BEEF-vdW gives a Nb2VSi2(101) slab (P4/mbm, no. 127) (12.4 Å thin film) a density of electronic states g(E) within roughly 0.2 eV on either side of the Fermi level of 0.703 states/eV per atom.
GW (G0W0@r2SCAN) predicts that BiCrS3 (P-1, no. 2) has a computed largest gap near EF of 1.332 eV and a computed occupied-unoccupied gap of 1.332 eV.
PBEsol predicts that neutral Si on the Sn site (Si_Sn) in CdSnSiO5 (C2/c, no. 15) (48-atom supercell, referenced to the pure elements) has an E_f of -2.4 eV.
MACE-MPA-0 (machine-learned potential) gives Na6MgSn2 (C2/m, no. 12) a lowest zone-centre optic mode frequency (negative when imaginary) of 42.38 cm⁻¹.